Experimentally, unstrained Ag (Fm-3m) has a plasma energy of 9.01 eV, a plasma energy of 9.17 eV (Drude fit to measured dielectric function) and a plasma energy of 9.2 eV (optical constants). According to r2SCAN, Ag (biaxial ε∥ = +1.5%, (111) plane) has a density of states N(E) averaged over approximately EF ± 0.2 eV of 0.260 states/eV per atom, an average band velocity magnitude at EF of 14.68 10⁵ m/s, an intraband plasma frequency ωp (isotropic average) of 9.270 eV, a Drude ħω_p (ab-plane component) of 9.232 eV, an intraband plasma energy for polarisation parallel to the c axis of 9.347 eV and a mean ρ0 × λ over crystal directions of 8.604 10⁻¹⁶ Ω m². According to rSCAN, Zr₃SiSe [Cmcm] ((001) biaxial strain, ε∥ = +2.4%, ε⊥ = 0) has a density of states N(E) averaged over approximately EF ± 0.2 eV of 0.551 states/eV per atom. At the r2SCAN level, wurtzite MgTe [P6₃mc] (pressurized to 4 GPa) shows a softest optical mode frequency at q = 0 (negative if unstable) of 32.38 cm-1, an orientation-averaged phonon thermal conductivity at 300 K of 6.502 W m⁻¹ K⁻¹, a phonon thermal conductivity perpendicular to the c-axis at 300 K of 6.040 W m⁻¹ K⁻¹, a κL along the c axis at 300 K of 7.426 W m⁻¹ K⁻¹ and an average lattice thermal conductivity of the isotopically pure crystal at 300 K of 6.715 W m⁻¹ K⁻¹. According to PBEsol, PtAlSi [F-43m] has an atomic volume of 16.2 Å³ per atom. According to HSE06, BaAg₂SiSTe₃ [Cm] has a softest optical mode frequency at q = 0 (negative if unstable) of 18.57 cm-1. At the PBEsol level, Ta₃Mo₅ [P-4m2] shows a softest optical mode frequency at q = 0 (negative if unstable) of 122.2 cm-1, a basal-plane resistivity due to electron-phonon scattering at 300 K of 5.570 μΩ-cm, a phonon-induced electrical resistivity in the c direction at 300 K of 5.395 μΩ-cm, a λep of 0.269 and an electronic mean free path ℓ at 300 K of 15.42 nm. At the r2SCAN level, NaCdP [P4/nmm] shows an orientationally averaged effective hole mass (harmonic average) of 0.234 m₀. At the rVV10 level, Hf₂PtSe₆ [R-3] shows a K0 of 34 GPa.